Calculated properties

Task: estimate the r2SCAN+rVV10 result for a neutral Sn vacancy in Y6GaSn2 [P-62m] (27-atom cell).
Answer: density of states within about 0.4 eV of the Fermi energy 1.233 states/eV per atom

Q: What does HSE12s give for half-Heusler HoAuPb?
A: The computed E_gap is 0.00 eV.

Q: What does DFT (PBEsol) give for a neutral Co-on-Mg antisite (next to 12 Co, 3 Mg and 1 Nb) in Mg3NbCo8 [P3m1] (36-atom cell)?
A: The density of states within about 0.4 eV of the Fermi energy is 1.215 states/eV per atom, the spin polarization around the Fermi energy is -42.89 %, the net magnetic moment of the simulation cell (spin only) is 26.83 μB and the highest spin moment of any atom is 1.703 μB.

Q: What does hybrid DFT (HSE06) give for In2Te(110) [C2/m, monoclinic] (film thickness 8.2 Å)?
A: The computed min. direct gap is 0.643 eV.

Task: estimate the MS1 result for MgTiAu4(110) [P4/mmm, tetragonal] (film thickness 4.8 Å) (remark: doubtful: it includes the strain energy of another functional's geometry).
Answer: surface formation energy 1.10 J m⁻²

Q: What does r2SCAN+D3(BJ)-ATM+SOC give for the (100) surface of BaAu2Ga2 [I4/mmm] (9.1 Å film)?
A: The density of states within about 0.2 eV of the Fermi energy is 0.628 states/eV per atom.

Task: estimate the DFT (PBEsol) result for a Si_Ge center (site 2 of 3) in ScGe2 [C2/c, monoclinic] (on 1 of 32 sublattice sites).
Answer: density of states within about 0.4 eV of the Fermi energy 0.399 states/eV per atom

Q: What does SevenNet-0 (machine-learned potential) give for Ni substituting for Pt (4-fold site) in Y2Pt3PdGe4 [C222] (1 in 9)?
A: The substitution energy is 0.53 eV.

Q: What does MS-PBEl give for Pt2Ni4Al5Ga [I4mm] (far pair)?
A: The density of states within about 0.4 eV of the Fermi energy is 0.400 states/eV per atom.

Task: estimate the DFT (PBEsol) result for MnCu3In4 [I4/mmm, tetragonal].
Answer: density of states within about 0.4 eV of the Fermi energy 0.329 states/eV per atom, spin polarization around the Fermi energy -7.74 %, highest Gamma-point phonon wavenumber of the calculated cell 216.2 cm-1 and highest spin moment of any atom 2.829 μB

Q: What does hybrid DFT (HSE06) give for Ta2NbCo9(0001) [R-3m, rhombohedral] (film thickness 18.5 Å)?
A: The density of states within about 0.2 eV of the Fermi energy is 0.229 states/eV per atom, the spin polarization around the Fermi energy is 8.24 % and the highest spin moment of any atom is 1.771 μB.

Task: estimate the DFT (LDA) result for a sheet of AsP3 [Pm] (3 layers) (remark: doubtful).
Answer: ionization potential (IP) 4.83 eV

Task: estimate the r2SCAN+D4 result for a sheet of CaPS3 [R-3] (3 layers).
Answer: cleavage energy 0.20 J m⁻²

Q: What does DFT (PBEsol) give for a Ca_Mg center in MgV2O4 [I4_1/amd, tetragonal] (on 1 of 4 sublattice sites) (remark: not the ground state)?
A: The substitution energy is -0.24 eV.

Q: What does PET-OMat-S (machine-learned potential) give for Cr2Pd6Ni [Fmmm] (remark: not the ground state)?
A: The bulk modulus K is 136 GPa.

Task: estimate the r2SCAN+rVV10 result for a Sn_In center in CrPt6In [P4/mmm, tetragonal] (on 1 of 4 sublattice sites).
Answer: density of states within about 0.4 eV of the Fermi energy 0.884 states/eV per atom, spin polarization around the Fermi energy 39.05 %, net magnetic moment of the simulation cell (spin only) 12.28 μB and highest spin moment of any atom 3.158 μB

Q: What does r2SCAN+D3(BJ) give for a Si_P center in ordered Ba2AuAs0.5P0.5 [P2/m, monoclinic] (on 1 of 4 sublattice sites)?
A: The substitution energy is 2.80 eV.

Task: estimate the PET-MAD-S 1.6 (machine-learned potential) result for ZrTaN3(100) [Pnma, orthorhombic] (film thickness 5.7 Å).
Answer: surface formation energy 1.31 J m⁻²

Q: What does WC give for HPN2(100) [P2_12_12_1, orthorhombic] (film thickness 7.0 Å) (remark: doubtful: it includes the strain energy of another functional's geometry)?
A: The surface formation energy is 1.94 J m⁻².

Task: estimate the DFT (r2SCAN) result for the (010) surface of Sr3Al2Ge2 [Immm] (9.6 Å film).
Answer: surface formation energy 0.88 J m⁻²

Task: estimate the hybrid DFT (HSE06) result for a P_i× center in In2GaP3 [P2_1, monoclinic] (24-site supercell).
Answer: computed highest occupied to lowest unoccupied eigenvalue gap 0.000 eV

Q: What does mBEEF give for V5Au(100) [Cmmm, orthorhombic] (film thickness 4.4 Å)?
A: The density of states within about 0.2 eV of the Fermi energy is 1.277 states/eV per atom.

Task: estimate the r2SCAN+D3(BJ) result for a Se_As center in Al3BP3As [Pmm2, orthorhombic] (on 1 of 4 sublattice sites) (remark: doubtful).
Answer: net magnetic moment of the simulation cell (spin only) 0.323 μB and highest spin moment of any atom 0.008 μB

Task: estimate the PBEsol+DMFT result for Fe substituting for Ta (site 2 of 2) in TaSe3 [P21/m] (1 in 8).
Answer: maximum PM-phase persistent d-shell moment 2.674 μB and max. d-shell μ_inst 2.895 μB

Q: What does r2SCAN+D3(BJ)+SOC give for Ca2Hf2Ge2O9Cl [P1] (close pair)?
A: The computed largest energy gap near the Fermi level is 3.179 eV and the computed highest occupied to lowest unoccupied eigenvalue gap is 3.179 eV.

Task: estimate the DFT (r2SCAN) result for Cl substituting for S (next to 2 Hf and 1 Zr) in a sheet of HfZrTiS6 (3.33% Cl).
Answer: net magnetic moment of the simulation cell (spin only) 1 μB and highest spin moment of any atom 0.359 μB

Task: estimate the CHGNet 0.3.0 (machine-learned potential) result for SmNi2Ge2(100) [I4/mmm, tetragonal] (film thickness 8.1 Å).
Answer: surface formation energy 0.82 J m⁻²

Q: What does DFT (LDA) give for an As_Ge center in Ge2N2O [Cm, monoclinic] (on 1 of 12 sublattice sites)?
A: The net magnetic moment of the simulation cell (spin only) is 1 μB and the highest spin moment of any atom is 0.362 μB.

Task: estimate the DFT (r2SCAN) result for DyCuSn [P6_3mc, hexagonal].
Answer: net magnetization 1.58 Bohr magnetons per atom

Task: estimate the PBEsol+D3(BJ) result for a Br_i× center in CsSn2Br5 [Fmmm, orthorhombic] (32-atom supercell, referenced to the pure elements) (remark: doubtful: it includes the strain energy of another functional's geometry).
Answer: formation energy 0.13 eV

Task: estimate the hybrid DFT (HSE06) result for a Sn_Mg center in ordered MgIn4.5Ga0.5 [P4/mmm, tetragonal] (on 1 of 4 sublattice sites).
Answer: substitution energy 0.45 eV

Task: estimate the r2SCAN+SOC result for RuIr3(111) [Pm-3m, cubic] (film thickness 11.0 Å).
Answer: density of states within about 0.2 eV of the Fermi energy 1.208 states/eV per atom